Relaxed structures from a DFT study of these cases:
- solid Pb(C14H24P)2 (C14H24P has SMILES Cc1c(C(C)(C)C)[p-]c(C(C)(C)C)c1C); molecular crystal
- gaseous Pb(C14H24P)2 (C14H24P has SMILES Cc1c(C(C)(C)C)[p-]c(C(C)(C)C)c1C)

They can include metastable forms, forms that only their symmetry keeps from distorting, and reference structures, such as a clean host or a free molecule. Many lattices were held, and may come from another functional.

The crystal (Pb(C14H24P)2), relaxed in rev-vdW-DF2 with the lattice free:
{"group": "P2_1/c", "cell": {"a": 11.826, "b": 15.34, "c": 19.375, "beta": 125.52}, "sites": [["C", "4e", 0.0514, 0.7478, 0.0558], ["C", "4e", 0.0601, 0.6897, 0.9943], ["C", "4e", 0.0808, 0.1422, 0.5627], ["C", "4e", 0.0915, 0.7448, 0.9415], ["C", "4e", 0.0991, 0.0291, 0.8594], ["C", "4e", 0.1215, 0.542, 0.253], ["C", "4e", 0.1224, 0.7133, 0.8861], ["C", "4e", 0.1332, 0.6339, 0.368], ["C", "4e", 0.1347, 0.6187, 0.871], ["C", "4e", 0.1474, 0.7187, 0.3451], ["C", "4e", 0.1686, 0.5473, 0.3456], ["C", "4e", 0.1761, 0.6221, 0.0489], ["C", "4e", 0.1909, 0.7399, 0.2875], ["C", "4e", 0.2617, 0.2436, 0.4456], ["C", "4e", 0.3009, 0.5409, 0.6877], ["C", "4e", 0.3039, 0.0855, 0.4792], ["C", "4e", 0.3205, 0.0898, 0.1206], ["C", "4e", 0.3277, 0.5347, 0.4055], ["C", "4e", 0.3632, 0.1682, 0.4663], ["C", "4e", 0.3825, 0.1553, 0.3955], ["C", "4e", 0.3853, 0.0433, 0.2064], ["C", "4e", 0.3854, 0.0995, 0.2717], ["C", "4e", 0.4387, 0.2156, 0.3683], ["C", "4e", 0.4409, 0.1844, 0.2988], ["C", "4e", 0.4633, 0.5166, 0.2561], ["C", "4e", 0.4936, 0.7396, 0.2338], ["C", "4e", 0.4963, 0.6862, 0.9486], ["C", "4e", 0.5, 0.1964, 0.9067], ["H", "4e", 0.0095, 0.5562, 0.2084], ["H", "4e", 0.0151, 0.5231, 0.6826], ["H", "4e", 0.0228, 0.7075, 0.0904], ["H", "4e", 0.0277, 0.2006, 0.9777], ["H", "4e", 0.072, 0.5765, 0.882], ["H", "4e", 0.0879, 0.1029, 0.6126], ["H", "4e", 0.0968, 0.098, 0.5241], ["H", "4e", 0.1016, 0.6066, 0.8059], ["H", "4e", 0.1078, 0.7271, 0.2203], ["H", "4e", 0.1278, 0.0913, 0.8449], ["H", "4e", 0.1314, 0.0322, 0.9254], ["H", "4e", 0.1392, 0.0249, 0.74], ["H", "4e", 0.1518, 0.7205, 0.6025], ["H", "4e", 0.1583, 0.2298, 0.3868], ["H", "4e", 0.1601, 0.5918, 0.0944], ["H", "4e", 0.1672, 0.1897, 0.5938], ["H", "4e", 0.178, 0.5693, 0.0113], ["H", "4e", 0.1789, 0.5863, 0.2393], ["H", "4e", 0.1913, 0.5263, 0.6608], ["H", "4e", 0.1994, 0.0698, 0.4223], ["H", "4e", 0.21, 0.1046, 0.0912], ["H", "4e", 0.2199, 0.6911, 0.7925], ["H", "4e", 0.2431, 0.596, 0.9136], ["H", "4e", 0.2486, 0.2483, 0.9971], ["H", "4e", 0.2793, 0.6532, 0.0852], ["H", "4e", 0.2817, 0.7013, 0.3036], ["H", "4e", 0.296, 0.0953, 0.5326], ["H", "4e", 0.2974, 0.1937, 0.9372], ["H", "4e", 0.3019, 0.5802, 0.6404], ["H", "4e", 0.3251, 0.0466, 0.0767], ["H", "4e", 0.3442, 0.5807, 0.7453], ["H", "4e", 0.3576, 0.0272, 0.8911], ["H", "4e", 0.3631, 0.5329, 0.4721], ["H", "4e", 0.3721, 0.0288, 0.4946], ["H", "4e", 0.3735, 0.1509, 0.1259], ["H", "4e", 0.3835, 0.588, 0.3989], ["H", "4e", 0.385, 0.6987, 0.5534], ["H", "4e", 0.396, 0.5734, 0.2416], ["H", "4e", 0.4016, 0.726, 0.6811], ["H", "4e", 0.4186, 0.0201, 0.6965], ["H", "4e", 0.4287, 0.6285, 0.9287], ["H", "4e", 0.4352, 0.2094, 0.7215], ["H", "4e", 0.441, 0.7421, 0.9513], ["H", "4e", 0.4596, 0.701, 0.2663], ["H", "4e", 0.46, 0.025, 0.8013], ["H", "4e", 0.4683, 0.1472, 0.8572], ["H", "4e", 0.4696, 0.1721, 0.947], ["H", "4e", 0.4873, 0.199, 0.6012], ["P", "4e", 0.093, 0.6385, 0.4442], ["P", "4e", 0.3333, 0.0564, 0.3354], ["Pb", "4e", 0.1428, 0.1876, 0.2216]]}

A free molecule (28 C, 48 H, 2 P and 1 Pb atoms), relaxed in rev-vdW-DF2:
79
pbc="F F F"
H 1.321 -2.26 -4.287
H 1.057 -2.927 -2.67
H 2.532 -2.01 -3.018
H -1.177 -2.9 -2.427
H -1.244 -2.351 -4.105
H -2.549 -1.929 -2.985
H 1.803 -2.616 3.89
H 2.398 -2.467 2.231
H 0.974 -3.463 2.573
H 2.951 -0.313 3.889
H 3.036 1.169 2.923
H 3.296 -0.408 2.158
H 3.349 -0.544 -4.248
H 4.429 0.856 -4.055
H 2.813 1.065 -4.782
H 2.485 2.949 -3.135
H 4.069 2.588 -2.4
H 2.609 2.655 -1.382
H 3.247 0.413 -0.514
H 4.662 0.333 -1.593
H 3.479 -0.997 -1.576
H -2.856 1.349 -4.401
H -4.436 1.029 -3.633
H -3.355 -0.322 -4.054
H -3.418 -1.096 -1.442
H -3.095 0.173 -0.234
H -4.558 0.253 -1.242
H -2.441 2.479 -0.844
H -3.963 2.56 -1.767
H -2.422 3.003 -2.549
H -0.446 -3.737 1.19
H -1.701 -2.825 0.318
H -2.146 -4.261 1.273
H -3.396 -1.425 1.482
H -3.481 -1.394 3.262
H -3.876 -2.89 2.375
H -2.339 -4.118 3.789
H -1.794 -2.654 4.652
H -0.605 -3.74 3.899
H 2.535 2.474 1.554
H 1.78 4.083 1.595
H 1.163 2.843 0.479
H 2.001 2.435 4.226
H 0.306 2.632 4.725
H 1.204 4.017 4.044
H -1.152 3.13 1.3
H -0.518 4.433 2.337
H -1.508 3.133 3.048
Pb 0.093 -0.145 -0.012
C 0.734 -0.787 -2.811
C -0.705 -0.794 -2.712
C 0.61 -1.311 2.64
C 1.214 -0.001 2.648
C 1.307 0.475 -2.567
C -1.249 0.467 -2.376
C -0.791 -1.281 2.501
C 0.278 1.049 2.5
P 0.045 1.696 -2.22
P -1.389 0.402 2.391
C 1.455 -2.052 -3.209
C -1.466 -2.048 -3.067
C 1.479 -2.528 2.836
C 2.695 0.13 2.91
C 3.378 0.526 -4.005
C 2.994 2.347 -2.367
C 3.588 0.095 -1.515
C -3.382 0.709 -3.675
C -3.489 -0.017 -1.246
C -2.892 2.309 -1.835
C -1.484 -3.379 1.247
C -3.208 -2.014 2.394
C -1.602 -3.298 3.779
C 1.575 3.005 1.489
C 1.052 2.927 3.971
C -0.736 3.354 2.296
C 2.793 0.84 -2.61
C -2.731 0.843 -2.28
C -1.742 -2.479 2.476
C 0.555 2.555 2.556

A free molecule (28 C, 48 H, 2 P and 1 Pb atoms), relaxed in rev-vdW-DF2:
79
pbc="F F F"
H 1.117 3.906 0.558
H -0.406 4.408 -0.192
H 1.137 4.796 -0.97
H 2.956 2.606 0.431
H 3.305 3.441 -1.087
H 3.908 1.797 -0.825
H -1.735 -0.403 4.697
H -1.779 0.958 3.569
H -0.267 0.539 4.39
H -3.629 -1.06 3.107
H -3.996 -1.147 1.376
H -3.358 0.35 2.077
H -1.323 4.882 -1.998
H -2.887 4.553 -2.779
H -1.365 4.127 -3.607
H -2.367 1.835 -3.953
H -3.804 2.322 -3.016
H -2.897 0.858 -2.561
H -2.788 1.771 -0.253
H -3.635 3.26 -0.74
H -2.08 3.361 0.119
H 3.262 0.886 -4.232
H 4.515 -0.259 -3.674
H 4.267 1.284 -2.82
H 3.835 -0.135 -0.533
H 2.667 -1.474 -0.642
H 4.201 -1.552 -1.541
H 1.347 -1.946 -2.681
H 2.904 -2.115 -3.53
H 1.642 -1.043 -4.19
H 1.169 -2.686 4.829
H 0.796 -1.009 5.285
H 2.482 -1.575 5.305
H 1.493 0.948 3.537
H 2.485 0.456 2.143
H 3.146 0.337 3.793
H 2.554 -3.212 2.785
H 3.76 -1.999 3.29
H 3.041 -1.918 1.662
H -3.662 -1.141 -0.549
H -3.663 -2.395 -1.809
H -2.294 -1.266 -1.683
H -2.769 -4.509 1.158
H -3.89 -4.332 -0.222
H -4.002 -3.228 1.171
H -0.657 -3.12 -1.619
H -2.042 -4.218 -1.844
H -0.886 -4.504 -0.517
Pb -0.018 0.132 0.112
C 0.568 2.716 -1.17
C 1.775 1.932 -1.27
C -0.826 -0.822 2.777
C -1.871 -1.227 1.868
C -0.515 2.17 -1.883
C 1.621 0.764 -2.053
C 0.415 -1.431 2.51
C -1.434 -2.143 0.883
P -0.041 0.658 -2.714
P 0.297 -2.544 1.114
C 0.593 4.017 -0.405
C 3.051 2.456 -0.658
C -1.156 0.116 3.912
C -3.283 -0.751 2.105
C -1.866 4.165 -2.627
C -2.795 1.887 -2.94
C -2.641 2.795 -0.638
C 3.752 0.464 -3.34
C 3.394 -0.875 -1.214
C 2.109 -1.401 -3.26
C 1.523 -1.645 4.764
C 2.231 0.211 3.189
C 2.83 -2.148 2.718
C -3.023 -1.848 -1.096
C -3.301 -3.778 0.528
C -1.412 -3.723 -1.088
C -1.926 2.751 -2.007
C 2.709 -0.241 -2.444
C 1.721 -1.243 3.286
C -2.289 -2.846 -0.175
